First-principles data

| compound | space group | system | method | average distance from each atom to its closest neighbor [Å] | distance between the top and bottom atomic planes of the slab [Å] | shortest interatomic distance [Å] |
|---|---|---|---|---|---|---|
| rhombohedral Co-Ni-Cu compound Co4NiCu2 | R3m | (11-20)-oriented surface, 4.9 Å film | r2SCAN | 2.372 | 3.639 | 2.332 |
| tetragonal Ca-Sc-Zn compound CaSc4Zn5 | P4/mmm | (101)-oriented surface, 9.9 Å film | r2SCAN | 2.846 | 9.305 | 2.751 |
| orthorhombic ZnAlNO | Pca2_1 | (100)-oriented surface, 8.2 Å film | HSE06 | 1.812 | 6.587 | 1.747 |
| orthorhombic Ta2Si (tantalum silicide) | Pnma | (100)-oriented surface, 13.4 Å film | r2SCAN | 2.563 | 12.25 | 2.474 |
| monoclinic Sr3RuC4 (strontium ruthenium carbide) | C2/m | (010)-oriented surface, 3.7 Å film | r2SCAN | 1.862 | 4.431 | 1.281 |
| hexagonal Zr3NbC2N2 | P-6m2 | (11-20)-oriented surface, 7.9 Å film | r2SCAN | 2.165 | 6.398 | 2.067 |
| tetragonal CaWO4 (calcium tungsten oxide) | I4_1/amd | (100)-oriented surface, 7.4 Å film | HSE06 | 1.859 | 6.317 | 1.739 |
| tetragonal Ba-Zn-Bi compound BaZn2Bi2 | I4/mmm | (100)-oriented surface, 10.0 Å film | r2SCAN | 2.864 | 7.790 | 2.455 |
| Sc3O | R-3c | (10-10) surface, 8.1 Å film | r2SCAN | 2.146 | 6.800 | 2.021 |
| tetragonal W-Mo-Cr compound W3MoCr2 | P4/mmm | (101)-oriented surface, 5.8 Å film | r2SCAN | 2.589 | 4.973 | 2.487 |
| tetragonal Ca-Pd-Au compound Ca5Pd4Au | P4/mmm | (101)-oriented surface, 13.7 Å film | r2SCAN | 2.925 | 13.00 | 2.793 |
| SrSiO3 | Pna21 | (010) surface, 5.6 Å film | HSE06 | 1.759 | 3.680 | 1.579 |